Simulation summary

the reaction of H3O⁺(aq) with the SiGe model cluster GeH(OH)2-SiH3 that hydrolyzes the Ge–Si bond (dissociative mechanism, 3 additional explicit waters, etchant concentration 1 mol/L) was studied in PBE0-D3(BJ)/SMD//B3LYP-D4 (remark: this method missed its lab check; the change with temperature is unreliable; probably too high, as the hydronium must stay beside the bond; ωB97M-V's barriers for Ge and SiGe are far above those from measured etch rates), where its log10(k_Eyring/s⁻¹) per bond at 80 °C with 1 mol/L etchant equals -18.0 and its log10(k_Eyring/s⁻¹) per bond at 160 °C with 1 mol/L etchant equals -14.1.

Within LC-ωPBE-D3(BJ)/SMD//B3LYP-D4, H2F3⁻-mediated Si–N bond scission in the SiCN model cluster Si(CH3)2(NH2)-NHSiH3 in water (microsolvated by 3 extra waters, 1 mol/L etchant, associative route) (remark: this method missed its lab check; the change with temperature is unreliable; probably overstates the barrier, as another protonated group would leave first; ωB97M-V's Si-N barriers are far below those from measured etch rates) is found to have a log10(k_Eyring/s⁻¹) per bond at 80 °C with 1 mol/L etchant of 6.7.

Within r²SCAN-D4/SMD//B3LYP-D4, Sn-O bond scission in SnF3-OSi(OH)3 (Sn silicate cluster model) by H2O2 in water without O-O bond cleavage (with 3 extra explicit water molecules and 1 M etchant, route where the new group first attaches to the metal) (remark: this method missed its lab check; the change with temperature is unreliable; the metal has fewer neighbors than in many solids, so may react far more easily than its film; the metal may hold too few waters; ωB97M-V's barriers on metals are below measured ones; forms with a further bridge, which can be much lower, were left out) is found to have a log10(k_Eyring/s⁻¹) per bond at 80 °C with 1 mol/L etchant of 4.5.

aqueous-phase Si–Br scission of SiH3-Br by the HF2⁻ ion (microsolvated by 3 extra waters, 1 mol/L etchant, associative route) was studied in r²SCAN-D4/SMD//B3LYP-D4 (remark: this method missed its lab check; the change with temperature is unreliable; rough, as its top isn't a saddle), where its log10(k_Eyring/s⁻¹) per bond at 80 °C with 1 mol/L etchant equals 8.2.

the aqueous cleavage of the Si-O bond of Si(OH)F2-OSiH3 (a cluster model of SiO2) by OH⁻ (no further explicit waters, etchant at 1 mol/L, associative path) was studied in r²SCAN-D4/SMD//B3LYP-D4 (remark: this method missed its lab check; the change with temperature is unreliable; with so few waters the barrier may be far off), where its log10(k_Eyring/s⁻¹) per bond at 80 °C with 1 mol/L etchant equals 2.3.

the attack of aqueous HF2⁻ on the SiGe cluster model Si(OH)3-Si(SiH3)(GeH3)2 with cleavage of the Si–Si bond (microsolvated by 3 extra waters, 1 mol/L etchant, associative route) was studied in ωB97M-V/C-PCM//B3LYP-D4 (remark: this method missed its lab check; the change with temperature is unreliable), where its log10(k_Eyring/s⁻¹) per bond at 80 °C with 1 mol/L etchant equals 3.3.

the reaction in which H2O2 in water oxidizes the silicon–germanium bond of the SiGe model cluster Si(GeH3)(OH)2-GeH3 (cluster-continuum, 1 added explicit waters, etchant at 1 M, stepwise oxidative path) was studied in ωB97M-V/C-PCM//B3LYP-D4 (remark: this method missed its lab check; the change with temperature is unreliable; ωB97M-V's barriers for Ge and SiGe are far above those from measured etch rates), where its log10(k_Eyring/s⁻¹) per bond at 80 °C with 1 mol/L etchant equals -4.5.

the aqueous oxidation of the Ge-Ge bond of GeH(GeH3)(SiH3)-GeH3 (a cluster model of SiGe) by H2O2 (3 further explicit waters, etchant at 1 mol/L, one-step oxidation) was studied in r²SCAN-D4/SMD//B3LYP-D4 (remark: this method missed its lab check; the change with temperature is unreliable; another saddle is lower in this method; ωB97M-V's barriers for Ge and SiGe are far above those from measured etch rates), where its log10(k_Eyring/s⁻¹) per bond at 80 °C with 1 mol/L etchant equals -8.9.

the reaction in which H2O2 in water oxidizes the zinc–tellurium bond of the ZnTe model cluster Zn(OH)(H2O)2-TeH (3 additional explicit water molecules, 1 M etchant, stepwise oxidation) was studied in LC-ωPBE-D3(BJ)/SMD//B3LYP-D4 (remark: this method missed its lab check; the change with temperature is unreliable; the metal has fewer neighbors than in many solids, so may react far more easily than its film; the metal may hold too few waters; ωB97M-V's barriers on metals are below measured ones), where its log10(k_Eyring/s⁻¹) per bond at 80 °C with 1 mol/L etchant equals -6.6.

Within PBE0-D3(BJ)/SMD//B3LYP-D4, H3PO4-assisted hydrolysis of the Si–O bond in Si(OH)3–OPO(OH)2 (PSG cluster model) in aqueous solution (microsolvated by 3 extra waters, 1 mol/L etchant, associative route) (remark: this method missed its lab check; the change with temperature is unreliable) is found to have a log10(k_Eyring/s⁻¹) per bond at 80 °C with 1 mol/L etchant of 4.3.

H2O2-mediated Ga-N cleavage of cluster Ga(OH)2(H2O)-NHGa(OH)2(H2O) (modelling GaN) in aqueous solution, O-O bond kept (with 3 extra explicit water molecules and 1 M etchant, route where the new group first attaches to the metal) was studied in PBE0-D3(BJ)/SMD//B3LYP-D4 (remark: this method missed its lab check; the metal has fewer neighbors than in many solids, so may react far more easily than its film; the metal may hold too few waters; ωB97M-V's barriers on metals are below measured ones; forms with a further bridge, which can be much lower, were left out), where its log10(k_Eyring/s⁻¹) per bond at 25 °C with 1 mol/L etchant equals -0.5.

Hf-O bond scission by aqueous OH⁻ in Hf(OSiH3)2(OH)-OSiH3 (a model cluster for Hf silicate) (with 3 extra water molecules treated explicitly, 1 mol L⁻¹ etchant, via hydrolysis) was studied in r²SCAN-D4/SMD//B3LYP-D4 (remark: this method missed its lab check; the change with temperature is unreliable; the metal has fewer neighbors than in many solids, so may react far more easily than its film; the metal may hold too few waters; ωB97M-V's barriers on metals are below measured ones; forms with a further bridge, which can be much lower, were left out), where its log10(k_Eyring/s⁻¹) per bond at 80 °C with 1 mol/L etchant equals 4.1.

Within PBE0-D3(BJ)/SMD//B3LYP-D4, Si(OSiH3)(CH3)2–OSiH3 + H2PO4⁻(aq) (Si–O cleavage, low-k SiCOH cluster model) (microsolvated by 3 extra waters, 1 mol/L etchant, associative route) (remark: this method missed its lab check; the change with temperature is unreliable) is found to have a log10(k_Eyring/s⁻¹) per bond at 80 °C with 1 mol/L etchant of -1.2 and a log10(k_Eyring/s⁻¹) per bond at 160 °C with 1 mol/L etchant of -0.5.

Within ωB97M-V/C-PCM//B3LYP-D4, the aqueous-phase reaction of H2O with SiF3-SiH2OH (Si cluster model) that breaks the Si-Si bond (associative mechanism, in pure water, 3 extra water molecules treated explicitly) (remark: this method missed its lab check; the change with temperature is unreliable) is found to have a log10 of the per-bond transition state theory rate in s⁻¹ at 80 °C in pure H2O of -1.5 and a log10 of the per-bond transition state theory rate in s⁻¹ at 160 °C in pure H2O of -0.3.

Within PBE0-D3(BJ)/SMD//B3LYP-D4, NH2O⁻-mediated Si–Ge bond scission in the SiGe model cluster SiH3-GeH3 in water (microsolvated by 3 extra waters, 1 mol/L etchant, associative route) (remark: this method missed its lab check; the change with temperature is unreliable; ωB97M-V's barriers for Ge and SiGe are far above those from measured etch rates) is found to have a log10(k_Eyring/s⁻¹) per bond at 80 °C with 1 mol/L etchant of 4.0.

Within r²SCAN-D4/SMD//B3LYP-D4, Si-Cl bond scission by HF in the halogen-etched Si model cluster Si(SiH3)3-Cl in water (microsolvated by 3 extra waters, 1 mol/L etchant, associative route) (remark: this method missed its lab check; the change with temperature is unreliable; a lower path may exist) is found to have a log10(k_Eyring/s⁻¹) per bond at 80 °C with 1 mol/L etchant of 7.3.

the aqueous cleavage of the Ti-O bond of Ti(OH)3-OTi(OH)3 (a cluster model of TiO2) by Cl⁻ (3 further explicit waters, etchant at 1 mol/L, a path on which the metal first binds the new group) was studied in r²SCAN-D4/SMD//B3LYP-D4 (remark: this method missed its lab check; the change with temperature is unreliable; the metal has fewer neighbors than in many solids, so may react far more easily than its film; the metal may hold too few waters; ωB97M-V's barriers on metals are below measured ones; forms with a further bridge, which can be much lower, were left out), where its log10(k_Eyring/s⁻¹) per bond at 80 °C with 1 mol/L etchant equals 2.7.

Within PBE0-D3(BJ)/SMD//B3LYP-D4, the aqueous oxidation of the Si-H bond of Si(OSiH3)(SiH3)2-H (a cluster model of silicon's native oxide) by H2O2 with F⁻ (stepwise oxidation mechanism, with 3 additional explicit waters, etchant as a preformed complex at 1 M) (remark: this method missed its lab check; the change with temperature is unreliable) is found to have a log₁₀(k_TST/s⁻¹) per bond (80 °C, [preassociated etchant] = 1 M) of -0.9.

the aqueous cleavage of the Si-C bond of Si(OH)2-CH2 in the ring Si(OH)2CH2(SiH2CH2) (a cluster model of SiC or SiCO) by F⁻ (3 further explicit waters, etchant at 1 mol/L, associative path) was studied in PBE0-D3(BJ)/SMD//B3LYP-D4 (remark: this method missed its lab check; the change with temperature is unreliable), where its log10(k_Eyring/s⁻¹) per bond at 80 °C with 1 mol/L etchant equals 0.2.

Within LC-ωPBE-D3(BJ)/SMD//B3LYP-D4, the cleavage of the Si–O bond by H2SO4 in water for the Si(OSiH3)2F-OSiH3 cluster model of SiO2 (extra explicit H2O: 3, etchant: 1 mol/L, preassociated, mechanism: associative) (remark: this method missed its lab check; the change with temperature is unreliable) is found to have a log₁₀(k_TST/s⁻¹) per bond (80 °C, [preassociated etchant] = 1 M) of 0.3 and a log₁₀(k_TST/s⁻¹) per bond (160 °C, [preassociated etchant] = 1 M) of 0.6.

Within PBE0-D3(BJ)/SMD//B3LYP-D4, the breaking of the Si-Ge bond in a cluster model of SiGe, SiHF2-GeH3, on reaction with F⁻ in the aqueous phase (microsolvated by 3 extra waters, 1 mol/L etchant, associative route) (remark: this method missed its lab check; the change with temperature is unreliable; ωB97M-V's barriers for Ge and SiGe are far above those from measured etch rates) is found to have a log10(k_Eyring/s⁻¹) per bond at 80 °C with 1 mol/L etchant of 5.3.

Within r²SCAN-D4/SMD//B3LYP-D4, the aqueous cleavage of the Ge-Si bond of Ge(OH)3-SiH3 (a cluster model of SiGe) by HF with H3O⁺ (3 further explicit waters, etchant at 1 mol/L, its parts already together, associative path) (remark: this method missed its lab check; the change with temperature is unreliable; ωB97M-V's barriers for Ge and SiGe are far above those from measured etch rates) is found to have a log₁₀(k_TST/s⁻¹) per bond (80 °C, [preassociated etchant] = 1 M) of -16.2.

Within ωB97M-V/C-PCM//B3LYP-D4, the aqueous cleavage of the Si-H bond of SiH2(SiH3)-H (a cluster model of silicon) by OH⁻ with N(CH3)4⁺ (3 further explicit waters, etchant at 1 mol/L, its parts already together, associative path) (remark: this method missed its lab check; the change with temperature is unreliable) is found to have a log₁₀(k_TST/s⁻¹) per bond (80 °C, [preassociated etchant] = 1 M) of 2.0.

the aqueous cleavage of the Si-N bond of Si(NH2)3-NH2 (a cluster model of silicon nitride) by acid hydrolysis with H3O⁺ (no further explicit waters, etchant at 1 mol/L, associative path) was studied in r²SCAN-D4/SMD//B3LYP-D4 (remark: this method missed its lab check; the change with temperature is unreliable; with so few waters the barrier may be far off; ωB97M-V's Si-N barriers are far below those from measured etch rates), where its log10(k_Eyring/s⁻¹) per bond at 80 °C with 1 mol/L etchant equals 4.6 and its log10(k_Eyring/s⁻¹) per bond at 160 °C with 1 mol/L etchant equals 5.8.

Within r²SCAN-D4/SMD//B3LYP-D4, the aqueous oxidation of the Ge-H bond of Ge(SiH3)2(OH)-H (a cluster model of SiGe) by HO2⁻ (3 further explicit waters, etchant at 1 mol/L, one-step oxidation) (remark: this method missed its lab check; the change with temperature is unreliable; ωB97M-V's barriers for Ge and SiGe are far above those from measured etch rates) is found to have a log10(k_Eyring/s⁻¹) per bond at 80 °C with 1 mol/L etchant of 2.2.

Si-Si back-bond oxidation of edge SiH(OH)-Si on an H-saturated Si10 cluster mimicking a (100) silicon face, by H2O2 and HF in water (stepwise oxidation mechanism, with 3 additional explicit waters, etchant as a preformed complex at 1 M) was studied in ωB97M-V/C-PCM//B3LYP-D4 (remark: this method missed its lab check; the change with temperature is unreliable), where its log₁₀(k_TST/s⁻¹) per bond (80 °C, [preassociated etchant] = 1 M) equals 0.3.

the aqueous oxidation of the Si-C bond of Si(OH)F2-CH3 (a cluster model of a low-k organosilicate) by peracetic acid (3 additional explicit water molecules, 1 M etchant, stepwise oxidation) was studied in r²SCAN-D4/SMD//B3LYP-D4 (remark: this method missed its lab check; the change with temperature is unreliable), where its log10(k_Eyring/s⁻¹) per bond at 80 °C with 1 mol/L etchant equals -1.3.

Within r²SCAN-D4/SMD//B3LYP-D4, the Si–Si oxidation reaction between the HO2⁻ anion and the Si(SiH3)(OH)2–SiH3 molecular cluster model of silicon in water (no extra waters treated explicitly, 1 molar etchant, oxidation in multiple steps) (remark: this method missed its lab check; the change with temperature is unreliable; with so few waters the barrier may be far off) is found to have a log10(k_Eyring/s⁻¹) per bond at 80 °C with 1 mol/L etchant of 8.1.

HF attack with H3O⁺ on the Ge-Ge bond of GeH2(OH)-GeH3 in aqueous solution (germanium cluster model) (3 extra explicit H2O, [preassociated etchant] = 1 M, direct route, no adduct) was studied in LC-ωPBE-D3(BJ)/SMD//B3LYP-D4 (remark: this method missed its lab check; the change with temperature is unreliable; ωB97M-V's barriers for Ge and SiGe are far above those from measured etch rates), where its log₁₀(k_TST/s⁻¹) per bond (80 °C, [preassociated etchant] = 1 M) equals -13.7.

HF2⁻-mediated Si–O bond scission in the SiO2 model cluster SiF3-OSi(OH)3 in water (microsolvated by 4 extra waters, 1 mol/L etchant, associative route) was studied in PBE0-D3(BJ)/SMD//B3LYP-D4 (remark: this method missed its lab check; the change with temperature is unreliable), where its log10(k_Eyring/s⁻¹) per bond at 80 °C with 1 mol/L etchant equals 8.6.

Si(OSiH3)2(OH)–CH3 + NH2O⁻(aq) (Si–C cleavage, low-k SiCOH cluster model) (microsolvated by 3 extra waters, 1 mol/L etchant, associative route) was studied in ωB97M-V/C-PCM//B3LYP-D4 (remark: this method missed its lab check; the change with temperature is unreliable; B3LYP-D4 and ωB97M-V disagree, so the saddle may be misplaced), where its log10(k_Eyring/s⁻¹) per bond at 80 °C with 1 mol/L etchant equals -9.3.

Within r²SCAN-D4/SMD//B3LYP-D4, the aqueous oxidation of the Si-Sb bond of Si(OH)3-SbH2 (a cluster model of antimony-doped silicon) by peracetic acid (oxidation by a one-step mechanism, 1 mol dm⁻³ etchant, 3 explicit water molecules added) (remark: this method missed its lab check; the change with temperature is unreliable) is found to have a log10(k_Eyring/s⁻¹) per bond at 80 °C with 1 mol/L etchant of 3.0.